Computed values

Calculations on Pd2NiFeP2 (P-4m2) with PBEsol+DMFT yield a calculated bandgap of 0.00 eV. With r2SCAN0, we obtain for Co2BaF6 (P-31m) a calculated bandgap of 6.40 eV.